HfTiO [P3m1] by LDA → density of states within about 0.2 eV of the Fermi level 0.322 states/eV per atom, mean Fermi velocity 4.450 10⁵ m/s
Na₂Ga₂S₃Se [P3m1], at 3 gigapascals by rev-vdW-DF2 → density of states within about 0.2 eV of the Fermi level 0.505 states/eV per atom
IrCoZnGa [F-43m] by HSE06 → density of states within about 0.2 eV of the Fermi level 0.238 states/eV per atom, mean Fermi velocity 9.283 10⁵ m/s
Ta₃Ni [Pm-3n], lattice fixed to that of Ta₃Pd by r2SCAN+rVV10 → density of states within about 0.2 eV of the Fermi level 0.973 states/eV per atom, largest spin moment on one atom 0.000 μB